Calculated properties

Q: What does PBEsol on HSE06 geometries give for the F<sub>i</sub>–Mg<sub>Si</sub> center in 4H-CSi (P6<sub>3</sub>mc, No. 186) (4H polytype, charge 0, spin 1/2, on the quasi-cubic site of Si, about Cs symmetry, nucleus: C with 3 Si at 1.85 to 1.86 Å and 1 Mg at 2.19 Å, with the most spin)?
A: The A<sub>iso</sub>(¹³C) is 37.3 MHz, the ¹³C anisotropic hyperfine parameter b (A∥ = a + 2b) is 43.5 MHz and the net unpaired spin inside the atomic Voronoi polyhedron is 0.460 electrons.

Task: estimate the PBEsol on HSE06 geometries result for the v<sub>C</sub>–Sn<sub>C</sub> center in C (Fd-3m, No. 227) (charge -1, spin 1/2, about C2h symmetry, nucleus: C with 4 C at 1.51 to 1.55 Å, 1.51 Å from the atom with the most spin, mean of 4 alike) (remark: not a gapped ground state in this method).
Answer: A<sub>iso</sub>(¹³C) -4.51 MHz, ¹³C anisotropic hyperfine parameter b (A∥ = a + 2b) 0.49 MHz and net unpaired spin inside the atomic Voronoi polyhedron 0.001 electrons